{"formula": "orthorhombic Ca3GaN3", "sg": "Imm2", "xc": "DFT (r2SCAN)", "signed distance to the hull of all other phases (positive above) [meV atom⁻¹]": 23}